Simulation summary

Compound	System	Functional	Quadrupole coupling eQVzz/h of ⁶⁷Zn [MHz]	Net spin on the atom (in its Voronoi cell) [electrons]
wurtzite ZnO	copper–vacancy defect pair (Cu(Zn)–V(O)), charge +2, spin 1/2, about Cs symmetry, nucleus: Zn with 4 O at 1.96 to 2.02 Å, 3.09 Å from the atom with the most spin, mean of 2 alike	DD-PBE0 on HSE06 geometries	6.83	0.001